Compound & Space group & System & Method & Remark & Result \\
\hline
CdGa2SnO6 & #15 & - & GGA-PBEsol & - & harmonic mean of the directional hole effective masses 3.021 m_0; G_Hill 35.60 GPa; Hill-averaged Young's modulus 97.34 GPa; Voigt-Reuss-Hill Poisson ratio ν_VRH 0.367; aggregate compressional wave velocity V_P 5.497 km/s \\
FeCo2Ni2 & R-3m & - & MEAM (force field) & - & lowest zone-centre optic mode frequency (negative when imaginary) 84.86 cm-1 \\
Ag2Ga2TeSe3 & Fmm2 & - & N12 & - & enthalpy of formation -0.3 eV per atom \\
InGa4P5 & I-4m2 & (100) surface, 7.8 Å film & HSE & - & γ_surf 0.8 J/m² \\
GaAlBAs3 & #8 & (010) surface, film thickness 3.8 Å & r2SCAN+rVV10 & - & ionisation energy 5.6 eV \\
AuSnAs & C2 & (100) surface, 13.3 Å film & LAK & - & work function 4.9 eV \\
GeSb3Se6 & #1 & - & vdW-DF2 & - & density of electronic states g(E) within roughly 0.4 eV on either side of the Fermi level 0.479 states/eV per atom \\
YPdGa2Al4 & #123 & - & GGA-PBEsol & - & density of electronic states g(E) within roughly 0.4 eV on either side of the Fermi level 0.219 states/eV per atom \\
NiIn5 & I4/mcm & Ge substituting for In (10-fold site), 1 in 20 & PET-MAD-S 1.6 (machine-learned potential) & - & substitution energy E_sub 0.5 eV \\
Ni3Te2Se4 & C2/m & (010) surface, 7.3 Å film & HSE & doubtful: it includes the strain energy of another functional's geometry & γ_surf 0.5 J/m² \\
Ca4Ga2Al & #166 & (0001) surface, film thickness 16.7 Å & GGA-PBEsol & - & work function 2.4 eV \\
VN & I41md & (110) surface, 4.7 Å film & GGA-PBEsol & - & EA 3.3 eV \\
Mg2TiAu3 & #123 & (110) surface, film thickness 8.9 Å & vdW-DF-C09 & - & magnetic moment per atom 0.2 μB/atom \\
RuB & #194 & (10-10) surface, film thickness 4.9 Å & SG4 & - & work function 5.2 eV \\
CaP2O4H4 & C2/c & neutral H vacancy (site 1 of 2), 66-atom cell & vdW-DF-C09 & - & total magnetic moment per cell 1 Bohr magnetons; largest local magnetic moment (spin contribution) 0.492 Bohr magnetons \\
MgCdSeTe & #9 & (010) surface, film thickness 17.6 Å & r2SCAN+D3(BJ)-ATM & - & ionisation energy 6.0 eV \\